We ran r2SCAN with HSE06 band edges on a Co-for-Mg substitution (Co(Mg)) in ordered Mg0.25Zn0.75Se (P-43m) (an ordered alloy, with the pure elements as reservoirs) (remark: not checked against measurements) and found that its formation energy (EF = Eg/2) is 2.26 eV and its preferred defect charge q with the electron chemical potential at mid-gap is 0.00 e.